{"formula": "RuIr", "sg": "P4/mmm", "xc": "r2SCAN", "mean density of states in a window of roughly ±0.2 eV centred on EF [states/eV per atom]": 0.882, "average electron speed at the Fermi level [10⁵ m/s]": 7.190}
{"formula": "alpha-dicobalt silicide", "xc": "PBEsol", "net spin moment [μ_B/atom]": 0.14}